First-principles data

ordered Na0.25Li0.75S in C222 was studied in MACE-MPA-0 (machine-learned potential) (remark: doubtful: the cell and its end members may not have kept one structure), where its energy of mixing from LiS and NaS in the I4/mmm structure equals 15.75 meV/atom.